First-principles data

With hybrid DFT (HSE06), we obtain for the Mg–vacancy pair moving on the Sc sublattice in bixbyite Sc2O3 (Ia-3) (q = -4) (remark: The guest and the vacancy have formal charges of one sign, so they may repel, and be kept together only by the definition) a 3D migration barrier of 2.36 eV and an energy at the top of the highest solute-atom jump of 1.86 eV.

Calculations on the Sb–vacancy pair moving on the Si sublattice in 4H-SiC (P63mc) (q = -2, unpaired electrons: 1) with DFT (r2SCAN) yield an energy barrier for migration in at least the [1 2 0] direction of 2.83 eV, an energy at the top of the highest solute-atom jump of 1.46 eV and an upper bound to the energy barrier for migration in three dimensions of 3.81 eV.

With RPA+ on r2SCAN's orbitals, we obtain for the Sc–vacancy pair moving on the Ga sublattice in zinc-blende GaAs (q = -3) (remark: this method missed its lab check) a 3D migration barrier of 2.04 eV.

With r2SCAN on a learned potential's paths, we obtain for Ca migration by the interstitial mechanism in rock-salt CaO (Fm-3m) (charge: 2, path: the easiest) a barrier height for migration of 0.87 eV.

Calculations on F_i migration in zircon-type ZrSiO4 (I41/amd) (q = +1) with hybrid DFT (HSE06) (remark: At the highest saddle the closed shell isn't the lowest electronic state) yield a [0 1 0] migration barrier of 2.33 eV.

With DFT (r2SCAN), we obtain for F_i migration in tetragonal SrTiO3 (I4/mcm) (q = +1) (remark: r2SCAN's barrier changed by +0.56 eV from the smaller supercell to the larger, so it may not be converged in the cell's size; At the highest saddle the closed shell isn't the lowest electronic state) a 3D migration barrier of 2.60 eV.

Calculations on the S–vacancy pair moving on the As sublattice in zinc-blende AlAs (q = -2) with RPA+ on HSE06's orbitals (remark: The program warned of gap_may_close; this method missed its lab check) yield a 3D migration barrier of 2.85 eV.

Calculations on Pd_i migration in tetragonal SnO (P4/nmm) (q = 0) with DFT (r2SCAN) yield a migration barrier in the (0 0 1) plane of 0.59 eV and an upper bound to the energy barrier for migration in three dimensions of 2.45 eV.

With DFT (r2SCAN), we obtain for Sn_i migration in anatase TiO2 (I41/amd) (q = +4) (remark: In r2SCAN a form with the displaced host atom further from the guest, or the host further rearranged, lies up to 0.2 eV below the lowest compact form) a 3D migration barrier of 1.48 eV.

Calculations on B_i migration in zinc-blende ZnTe (q = -1) with hybrid DFT (HSE06) (remark: this method missed its lab check) yield a 3D migration barrier of 0.79 eV.

With hybrid DFT (HSE06), we obtain for the N–vacancy pair moving on the O sublattice in monoclinic ZrO2 (q = -1) (remark: this method missed its lab check) a [0 1 0] migration barrier of 2.94 eV.

Calculations on S migration by the interstitial mechanism in Si (diamond-cubic, charge 0) with hybrid DFT (HSE06) yield a 3D migration barrier of 1.62 eV.